| formula | space group | case | measured | method | remark | result |
|---|---|---|---|---|---|---|
| hexagonal intermetallic Ca3Al | P-6m2, No. 187 | - | - | MACE-MPA-0 (machine-learned potential) | without LO-TO splitting | highest zone-center phonon frequency 234 cm⁻¹ |
| triclinic indium aluminum sulfide (InAlS2) | P-1, No. 2 | - | - | PBEsol | - | lowest optical phonon at the zone centre (negative if imaginary) 19.82 cm⁻¹ |
| w-BN | P63mc | +2.4% uniaxial strain along [1-100] | unstrained BN (phase not stated): band gap 6.0 eV | BLYP | - | theoretical band gap 5.65 eV |
| tetragonal intermetallic FeMn4Ni4 | I4/mmm, No. 139 | - | - | BEEF-vdW | not the ground state; doubtful | net magnetic moment 0.05 μB per atom |
| monoclinic calcium thallium indium chloride (CaTlInCl4) | Cm, No. 8 | - | - | r2SCAN | - | theoretical band gap 3.53 eV |
| tetragonal niobium ruthenium zinc germanide (NbRu4Zn2Ge) | P4/mmm, No. 123 | - | - | PET-OMat-S (machine-learned potential) | - | bulk modulus 208 GPa |
| CdTlCl | P4/nmm | - | - | PET-OMat-S (machine-learned potential) | - | volume 31.6 Å³ per atom |
| orthorhombic intermetallic MgPt2In | Cmcm, No. 63 | - | - | SevenNet-0 (machine-learned potential) | without LO-TO splitting | highest zone-center phonon frequency 265 cm⁻¹ |
| CuAgZnSiTe4 | I-4 | - | - | HSE06 | - | density 5.649 g/cm³; mean distance to the nearest neighbour 2.595 Å; lattice constant a 6.078 Å; lattice constant c 12.34 Å; mean distance from the Zn site to its 4 nearest neighbours 2.708 Å |
| monoclinic InGa5Se5S | Cm, No. 8 | at a pressure of 3 GPa | - | HSE06+D3(BJ) | - | theoretical smallest direct gap 1.837 eV |
| tetragonal intermetallic W2Al | I4/mcm, No. 140 | - | - | r2SCAN+rVV10 | - | density of states within about 0.2 eV of the Fermi level 0.501 states/eV per atom |
| monoclinic Zn2CdGe3As6 | C2, No. 5 | - | - | LDA | - | density of states within about 0.4 eV of the Fermi level 0.151 states/eV per atom |